Calculated properties

| compound | case | functional | remark | result |
|---|---|---|---|---|
| clean InP(110) surface with an adsorbed Al_3 cluster | lowest-energy isomer identified, without surface reaction | r2SCAN+rVV10 | this method missed its lab check; may include a change of the surface itself; the intact adatom is only metastable; the flat form isn't level | energy released per atom when isolated adatoms aggregate into the cluster (positive if exothermic) 0.29 eV; binding energy of one atom to the rest of the adsorbed cluster, relative to an isolated adatom (positive if bound) 0.64 eV |
| Nb cluster with 5 atoms on Mo(110) | lowest-energy isomer identified, without surface reaction | RPBE | the same calculation in r2SCAN+rVV10 missed its lab check | energy released per atom when isolated adatoms aggregate into the cluster (positive if exothermic) 0.48 eV; binding energy of one atom to the rest of the adsorbed cluster, relative to an isolated adatom (positive if bound) 0.36 eV; formation energy per atom with respect to bulk metal 0.21 eV; per-atom atomisation energy of the adsorbed cluster into gas-phase atoms, leaving the clean slab 6.18 eV; dissociation energy into adsorbed 3-atom and 2-atom clusters 0.72 eV |
| Rh_2 supported on Si(100)(2×1)-H, two H per dimer (one on each dimer atom) | most stable structure found, including reactions with the surface | rev-vdW-DF2 | the same calculation in r2SCAN+rVV10 missed its lab check; an atom lies within the surface; the lowest form lies wholly beneath the top layer; it reacts with the surface, and a lower structure may well be missing | energy released per atom when isolated adatoms aggregate into the cluster (positive if exothermic) 0.29 eV |